Simulation summary

SrRhPF (space group P4/nmm), Ir substituting for Rh, 1 in 8 | HSE03 | density of states within about 0.4 eV of the Fermi level 0.380 states/eV per atom
C15 NbCr2 (space group Fd-3m), As substituting for Cr, 1 in 16 | BLYP | density of states within about 0.4 eV of the Fermi level 1.056 states/eV per atom
NbWMo6 (space group P4/mmm), neutral Nb vacancy, 32-atom cell | r2SCAN+SOC | density of states within about 0.4 eV of the Fermi level 0.572 states/eV per atom
Ti3O4 (space group I4/mmm), N substituting for O (4-fold site), 1 in 20 | r2SCAN | density of states within about 0.4 eV of the Fermi level 0.331 states/eV per atom
Hf3TiN2 (space group Amm2) | PBEsol | density of states within about 0.4 eV of the Fermi level 0.455 states/eV per atom
Ir3Si (space group I4/mcm), Bi substituting for Si, 12.5% Bi | SG4 (remark: doubtful: the average over energy may be far from the value at the Fermi level itself, and can even change the other way) | density of states within about 0.4 eV of the Fermi level 0.563 states/eV per atom
ScTiMn4 (space group F-43m) | AM05 | density of states within about 0.4 eV of the Fermi level 1.256 states/eV per atom | spin polarisation near the Fermi level 25.76 % | largest spin moment on one atom 0.578 μB
CuAgIn2Te4 (space group Pm) | SG4 | density of states within about 0.4 eV of the Fermi level 0.179 states/eV per atom
LaYSbBi (space group R3m), As substituting for Sb, 1 in 7 | N12 | density of states within about 0.4 eV of the Fermi level 0.254 states/eV per atom
Y7LuC3N (space group R3m) | HSE06 | density of states within about 0.4 eV of the Fermi level 0.472 states/eV per atom | energy of mixing from Y8C3N and Lu8C3N in the R-3m structure -0.839 meV/atom
A15 Nb3Al, Ta substituting for Nb, 1 in 24 | PBEsol | density of states within about 0.4 eV of the Fermi level 1.246 states/eV per atom
WP2 (space group C2/m), S substituting for P (8-fold site), 1 in 24 | optB88-vdW | density of states within about 0.4 eV of the Fermi level 0.336 states/eV per atom